DFT results

quartz-type AsBO4 by DFT-r2SCAN → mean atoms-in-molecules (AIM) charge on B 2.46 e, mean atoms-in-molecules (AIM) charge on As 2.96 e, mean atoms-in-molecules (AIM) charge on O -1.35 e
Co5Ga in C2/m by DFT-r2SCAN → mean atoms-in-molecules (AIM) charge on Co -0.04 e, mean atoms-in-molecules (AIM) charge on Ga 0.19 e
Cd2(SeO3)F2 in Pnma by DFT-r2SCAN → mean atoms-in-molecules (AIM) charge on Cd 1.46 e, mean atoms-in-molecules (AIM) charge on Se 2.10 e, mean atoms-in-molecules (AIM) charge on O -1.15 e, mean atoms-in-molecules (AIM) charge on F -0.78 e
Cd2GaO4Rb in I-42m by DFT-r2SCAN → mean atoms-in-molecules (AIM) charge on Rb 0.81 e, mean atoms-in-molecules (AIM) charge on Cd 1.23 e, mean atoms-in-molecules (AIM) charge on Ga 1.88 e, mean atoms-in-molecules (AIM) charge on O -1.28 e
Sc2SbS in R3m by DFT-r2SCAN → mean atoms-in-molecules (AIM) charge on Sc 1.57 e, mean atoms-in-molecules (AIM) charge on Sb -1.49 e, mean atoms-in-molecules (AIM) charge on S -1.65 e
Al6AuCa in P4/mmm by DFT-r2SCAN → mean atoms-in-molecules (AIM) charge on Ca 1.37 e, mean atoms-in-molecules (AIM) charge on Au -3.66 e, mean atoms-in-molecules (AIM) charge on Al 0.46 e
Rh3Sm in P63/mmc by DFT-r2SCAN → mean atoms-in-molecules (AIM) charge on Sm 1.57 e, mean atoms-in-molecules (AIM) charge on Rh -0.52 e
Ga3AlCl6 in Cmc21 by r²SCAN+rVV10 → mean atoms-in-molecules (AIM) charge on Ga 0.75 e, mean atoms-in-molecules (AIM) charge on Al 2.46 e, mean atoms-in-molecules (AIM) charge on Cl -0.79 e